With r²SCAN+rVV10, we obtain for a single Cu adatom on Cu(100) with 25% of the surface-layer atoms replaced by Pb (remark: this method missed its lab check on metal adatoms; the added element's arrangement is assumed; one such structure, met by chance) an adsorption energy relative to the gas-phase atom after incorporation into or restructuring of the surface of -3.819 eV.